Task: estimate the DD-PBE0 on HSE06 geometries result for B_Si–B_Si in beta-silicon nitride in P63/m (charge -1, spin 1/2, about Cs symmetry, nucleus: N with 3 Si at 1.72 to 1.73 Å, 2.83 Å from the atom with the most spin, mean of 2 alike).
Answer: isotropic ¹⁴N hfcc 3.75 MHz, ¹⁴N dipolar HFCC A_dip (A∥ = A_iso + 2A_dip) 3.08 MHz, ¹⁴N nuclear quadrupole coupling constant -1.86 MHz and Voronoi spin population of the atom 0.051 electrons